Crystal	Space group	System	Theory	Result
Ta₂MoSi₂	P4/mbm, tetragonal	-	vdW-DF-C09	formation energy -0.50 eV per atom
MgTiZn	P4/nmm, tetragonal	on the lattice of MgHfZn	PBEsol+DMFT	largest lasting moment of a d shell in the paramagnet 0.276 μB; largest instantaneous moment of a d shell 1.740 μB; mass enhancement of the quasiparticles 1.237
Sr₄SnP	P4/mmm, tetragonal	-	HSE	theoretical band gap 0.00 eV
ZrVBr₆	P-31m, trigonal	at 1.5 GPa	vdW-DF2	volume 30.1 Å³ per atom